## germanium-I, complex of a monovacancy and F in an interstitial position, N↑ − N↓ equivalent to 0 μB at q = +1 and 1 μB at q = 0
HISS + one-dimensional multiphonon theory with HSE06 coupling results
remark: the carrier changes its orbital on the way; from an extrapolated curve; other routes probably dominate; such values missed their lab check badly, and real capture can be far faster
electron capture cross section by direct multiphonon emission at 300 K for the defect in charge state +1: 1.7e-22 cm²

## α-quartz silicon(IV) oxide in P3_221, complex of a B dopant on a Si site and H in an interstitial position, N↑ − N↓ equivalent to 1 μB at q = +1 and 0 μB at q = 0
HISS + one-dimensional multiphonon theory with HSE06 coupling results
remark: one vibration describes it poorly; from an extrapolated curve; near or past the s-wave limit, so it only shows fast capture; such values missed their lab check badly, and real capture can be far faster
σ_p (direct multiphonon, 300 K, q = 0): 4.8e-18 cm²

## indium gallium zinc oxide in P2/m, Se dopant on an O site, ordered cation arrangement, at the O site with 2 Ga and 2 Zn nearest neighbours, mean distance 2.03 Å, net magnetization 1 μB in charge state +3 and 0 μB in charge state +2, metastable structure in charge state +3
DD-r2SCAN + one-dimensional multiphonon theory with HSE06 coupling results
remark: one charge is never the lowest (negative U); the carrier changes its orbital on the way; from an extrapolated curve; other routes probably dominate; such values missed their lab check badly, and real capture can be far faster
electron capture cross section by direct multiphonon emission at 300 K for the defect in charge state +3: 1.4e-24 cm²

## sinoite (disilicon dinitride oxide), H in an interstitial position, N↑ − N↓ equivalent to 1 μB at q = 0 and 0 μB at q = -1
r2SCAN + one-dimensional multiphonon theory with HSE06 coupling results
remark: one charge is never the lowest (negative U); one vibration describes it poorly; depends on where the coupling is taken; such values missed their lab check badly, and real capture can be far faster
electron capture cross section by direct multiphonon emission at 300 K for the defect in charge state 0: 1.4e-14 cm²

## β-trisilicon tetranitride, missing N atom, N site, CN = 3 (Si), d_avg = 1.74 Å, M = 1 μB (q = -2), 0 μB (q = -3)
HISS + one-dimensional multiphonon theory with HSE06 coupling results
remark: a lower electronic state was found; the repulsion is overstated; such values missed their lab check badly, and real capture can be far faster
electron capture cross section by direct multiphonon emission at 300 K for the defect in charge state -2: 2e-21 cm²

## ordered Hf0.5Zr0.5O2 in Pc, Cu dopant on a Hf site, N↑ − N↓ equivalent to 3 μB at q = 0 and 2 μB at q = -1
DD-r2SCAN + one-dimensional multiphonon theory with HSE06 coupling results
remark: the same atoms are lower as another defect; the spin is unsure; the host also self-traps holes; from an extrapolated curve; near or past the s-wave limit, so it only shows fast capture; such values missed their lab check badly, and real capture can be far faster
σ_p (direct multiphonon, 300 K, q = -1): 9.2e-14 cm²

## wurtzite zinc monoxide in P6_3mc, K dopant on a Zn site, N↑ − N↓ equivalent to 1 μB at q = 0 and 0 μB at q = -1
HISS + one-dimensional multiphonon theory with HSE06 coupling results
remark: such values missed their lab check badly, and real capture can be far faster
electron capture cross section by direct multiphonon emission at 300 K for the defect in charge state 0: 2.2e-21 cm²

## zinc blende Si0.5Ge0.5 in F-43m, complex of a Ga dopant on a Si site and a missing Si atom, alloy with ordered site occupancy, spin-only moment 1 μ_B at charge state -2, 0 μ_B at charge state -3
DD-r2SCAN + one-dimensional multiphonon theory with HSE06 coupling results
remark: the same atoms are lower as another defect; the pair isn't bound at some charges; such values missed their lab check badly, and real capture can be far faster
electron capture cross section by direct multiphonon emission at 300 K for the defect in charge state -2: 1.6e-18 cm²

## wurtzite GaN in P63mc, As on N's site next to a vacancy of Ga, net spin 1 μB at charge -2 and 0 μB at charge -3
HISS + one-dimensional multiphonon theory with HSE06 coupling results
remark: such values missed their lab check badly, and real capture can be far faster
electron capture cross section by direct multiphonon emission at 300 K for the defect in charge state -2: 1.1e-18 cm²

## monoclinic hafnium(IV) oxide, Rh dopant on a Hf site, N↑ − N↓ equivalent to 2 μB at q = +1 and 1 μB at q = 0
HSE06 + one-dimensional multiphonon theory results
remark: the spin is unsure; the host also self-traps holes; such values missed their lab check badly, and real capture can be far faster
σ_p (direct multiphonon, 300 K, q = 0): 4.6e-16 cm²
σ_p (direct multiphonon, 150 K, q = 0): 6.3e-16 cm²
σ_p (direct multiphonon, 450 K, q = 0): 3.8e-16 cm²
hole capture coefficient C_p at 300 K by direct multiphonon capture, initial charge state 0: 3.1e-09 cm³/s
activation energy of the hole capture cross section near 300 K for charge state 0: -0.01 eV

## m-zirconium(IV) oxide, Os dopant on a Zr site, spin magnetic moments of 1 and 0 μB in charge states -3 and -4, respectively, metastable in charge state -4
HISS + one-dimensional multiphonon theory with HSE06 coupling results
remark: one charge is never the lowest (negative U); it has rearranged away from the named sites; the repulsion is overstated; such values missed their lab check badly, and real capture can be far faster
electron capture cross section by direct multiphonon emission at 300 K for the defect in charge state -3: 9.7e-23 cm²

## alpha-aluminum(III) oxide in R-3c, Cr dopant on an Al site, N↑ − N↓ equivalent to 1 μB at q = +2 and 2 μB at q = +1
HSE06 + one-dimensional multiphonon theory results
remark: such values missed their lab check badly, and real capture can be far faster
σ_p (direct multiphonon, 300 K, q = +1): 2.9e-22 cm²
σ_p (direct multiphonon, 150 K, q = +1): 1.3e-23 cm²
σ_p (direct multiphonon, 450 K, q = +1): 2.1e-21 cm²
hole capture coefficient C_p at 300 K by direct multiphonon capture, initial charge state +1: 2.3e-15 cm³/s
activation energy of the hole capture cross section near 300 K for charge state +1: 0.13 eV